* otherwise H-covered Si(110), band of the Si-Cl stretch of Cl bonded to Si (mixed with the motion of the slab's own bonds; one mode per cell) at the reacting site after the step SiHCl3(g) → SiHCl2* + Cl* (at two bonded surface atoms (bare Si and bare Si)), 1.3 nm² cell: r2SCAN+rVV10 (remark: not checked against measurements; this method's intensities are noisy on Si and Ge, and weak ones by twofold or more; the product may have lower forms) integrated IR absorption intensity per cell, polarised along the surface normal 1.9 km/mol
* OH-terminated amorphous SiO₂ (4.1 OH nm⁻²), band of the O-H stretch of hydrogen-bonded OH bonded to Si (the 3rd highest in wavenumber of 3 such; one mode per cell) at the reacting site after the step O-H* + SiMe2(NMe2)2 → O-SiMe(NMe2)2* + CH4, A_cell = 1.5 nm²: rev-vdW-DF2 (remark: not checked against measurements; one small patch, and a learned potential made the glass; the product may have lower forms) integrated IR absorption intensity per cell, polarised along the surface normal 550 km/mol